compound  case  method  remark  increase in resistance-area product over the clean boundary [fΩ m²]  areal resistance [fΩ m²]  average electron reflection coefficient [%]  conductance per area from the Landauer formula [×10¹⁵ S/m²]
Ti solute at the (11-22)[1-100] STGB in hcp Ru  Ru-site substitution, solute areal density 4.23 nm⁻²  LAK + Landauer transport  the same calculation in r2SCAN missed its lab check on pure metals' clean boundaries; may not be converged  0.213  0.606  50.6  0.8339
Ag at the Σ7 (111) twist grain boundary in fcc Cu  substituting for Cu, 0.86 solute atoms per nm²  LAK + Landauer transport  the same calculation in r2SCAN missed its lab check on pure metals' clean boundaries; the solute changed the boundary's structure; may not be converged  0.002  0.106  10.6  0.9975
sulfur on the Ni sublattice at the Σ3 (112)[1-10] symmetric tilt grain boundary in NiAl with the CsCl structure  number of solute atoms per unit GB area = 2.49 nm⁻²  LAK + Landauer transport  the same calculation in r2SCAN missed its lab check on pure metals' clean boundaries; may not be converged  0.532  0.838  46.7  0.5569
Ta at the Σ13 (510) symmetric tilt boundary with a [001] tilt axis in bcc molybdenum  Mo-site substitution, solute areal density 1.32 nm⁻²  LAK + Landauer transport  the same calculation in r2SCAN missed its lab check on pure metals' clean boundaries; may not be converged  0.006  0.631  42.9  0.6804
interstitial C at the Σ9 (221)[1-10] symmetric tilt grain boundary in fluorite CoSi2  number of solute atoms per unit GB area = 2.36 nm⁻²  PBEsol + Landauer transport  the same calculation in r2SCAN missed its lab check on pure metals' clean boundaries; may not be converged  -0.32  1.58  56.4  0.3575
Mo at the Σ5 (210)[001] symmetric tilt grain boundary in fcc Ir  substituting for Ir, 6.05 solute atoms per nm²  LAK + Landauer transport  the same calculation in r2SCAN missed its lab check on pure metals' clean boundaries; may not be converged  0.575  1.06  68.2  0.6432
interstitial O at the Σ11 (113)[1-10] symmetric tilt grain boundary in L12 Al3Sc  number of solute atoms per unit GB area = 1.81 nm⁻²  PBEsol + Landauer transport  the same calculation in r2SCAN missed its lab check on pure metals' clean boundaries; may not be converged  -0.030  1.68  49.1  0.2926
interstitial N at the Σ7 (321)[-111] symmetric tilt grain boundary in CsCl-type RuAl  number of solute atoms per unit GB area = 1.0 nm⁻²  PBEsol + Landauer transport  the same calculation in r2SCAN missed its lab check on pure metals' clean boundaries; may not be converged  -0.030  1.04  58.7  0.5647
fcc Rh Σ7(321)[-111] symmetric tilt GB with Si solute  Rh-site substitution, solute areal density 1.23 nm⁻²  r2SCAN + Landauer transport  this method missed its lab check on pure metals' clean boundaries; may not be converged  -0.012  0.492  53.2  1.082
θ-CuAl2 (112)[1-10] STGB containing Si substituted for Al  number of solute atoms per unit GB area = 1.21 nm⁻²  r2SCAN + Landauer transport  this method missed its lab check on pure metals' clean boundaries; may include another fault beside the boundary; a lower structure may exist; may not be converged  0.053  0.641  38.9  0.6073